Computed values

At the r²SCAN+rVV10 level, the reaction O-H* + MoO2Cl2 → O-MoO2Cl* + HCl at a full inhibitor layer of 2,2,6,6-tetramethyl-3,5-heptanedione (enol) (bound by Hthd + OH* → C11H19O2* + H2O; 1.4 per nm²) on OH-terminated amorphous SiO2 (4.1 OH nm⁻²) (1.45 nm² cell) (remark: one patch of a glass that a learned potential made; the reference layer relaxed to a lower form; the slab has a lower form) shows a Bader charge of the reacting O atom at the transition state of -1.38 e, a Bader charge of the reacting H atom at the transition state of 0.53 e, a Bader charge of the reacting Mo atom at the transition state of 2.56 e and a Bader charge of the reacting Cl atom at the transition state of -0.60 e.